amorphous In-Ga-Zn oxide (In:Ga:Zn = 5:1:6), Zn atom (bonded to 4 O; 2.75 Å from the defect) at interstitial H (charge -1; as H on metal; nearest metals Zn at 1.7 Å, Zn at 1.8 Å, Zn at 2.7 Å, Zn at 3.1 Å and Zn at 3.2 Å) by HSE06 on r2SCAN geometries (remark: such values missed their lab check; a learned potential made the glass; usually not the lowest form at this charge) => electric quadrupole interaction constant C_Q(⁶⁷Zn) 13.1 MHz
hafnium disilicide (HfSi2) in Cmcm, substitutional Hf on the Si sublattice paired with a single Si vacancy by DFT (r2SCAN) (remark: not checked against measurements) => pressure derivative of the migration enthalpy, ∂Hm/∂p, for hops along c 3.3 Å³, attempt frequency ν* along the c axis (Vineyard) 14 THz, modulus of the saddle-point imaginary phonon frequency for c-axis migration 0.8 THz
4H-SiC(000-1) with H on all other sites, reaction BH3(g) → BH2* + H* (dissociative adsorption) at two neighbouring top atoms (bare C and bare C), 0.98 nm² cell by r2SCAN+rVV10 (remark: not checked against measurements) => ΔE_ads before reaction (negative if bound) -1.38 eV, E(product) − E(separated reactants) -4.57 eV
Ir2 cluster adsorbed on Si(110) with 1 ML H (H to top Si atom ratio of 1:1), lowest form found, including any reaction with the surface by rev-vdW-DF2 (remark: the same calculation in r2SCAN+rVV10 missed its lab check; it reacts with the surface, and a lower structure may well be missing) => energy gain per atom on clustering of isolated adatoms (positive if clustering is favorable) 0.77 eV, formation energy per atom with respect to bulk metal 1.33 eV, binding energy per atom relative to free atoms (positive = bound) 6.38 eV